Simulation summary

Q: What does r²SCAN+rVV10 give for AcCuSb₂ [No. 129]?
A: The Drude plasma frequency is 4.86 eV, the Fermi velocity v_F (rms) is 8.51 ×10⁵ m/s, the electrical resistivity times electron MFP is 23.3 ×10⁻¹⁶ Ω m², the lowest plasma frequency ω_p is 1.00 eV, the maximum Drude plasma frequency is 5.91 eV and the resistivity–mean free path product along the best axis is 16.2 ×10⁻¹⁶ Ω m².